DFT results

1. SnSe$_{2}$ (tin diselenide) [C222$_{1}$]: GGA-PBEsol (remark: without LO-TO splitting) highest optical phonon frequency at Γ 244 cm⁻¹
2. CaMgNi$_{4}$ [F$\bar{4}$3m]: GGA-PBEsol (remark: without LO-TO splitting) highest optical phonon frequency at Γ 299 cm⁻¹